DFT results

PbCd₄Te₅ (space group Imm2)
functional: HSE06
a: 4.668 Å
b lattice parameter: 24.16 Å
c lattice constant: 6.672 Å
crystal density: 5.716 g/cm3
nearest-neighbor distance averaged over all atoms: 2.869 Å

Pb4Sn3S7 (space group Imm2)
functional: r2SCAN
a: 4.174 Å
b lattice parameter: 5.910 Å
c lattice constant: 29.26 Å
crystal density: 6.485 g/cm3
nearest-neighbor distance averaged over all atoms: 2.925 Å

ordered Zr₀.₂Ti₀.₈Se₂ (space group P3̄m1)
functional: r²SCAN+D3(BJ)
a: 3.589 Å
c lattice constant: 30.26 Å
crystal density: 5.274 g/cm3
nearest-neighbor distance averaged over all atoms: 2.577 Å
minimum distance from Zr to its nearest neighbors: 2.652 Å
maximum distance from Zr to its first-shell neighbors: 2.652 Å

KNbO3 (space group P4mm)
functional: HSE06
a: 3.955 Å
c lattice constant: 4.135 Å
crystal density: 4.620 g/cm3
nearest-neighbor distance averaged over all atoms: 2.078 Å
minimum distance from Nb to its nearest neighbors: 1.821 Å
maximum distance from Nb to its first-shell neighbors: 2.315 Å
observed: a = 3.997 Å (tetragonal perovskite); KNbO3 (distorted perovskite, Amm2): density = 4.62 g/cm³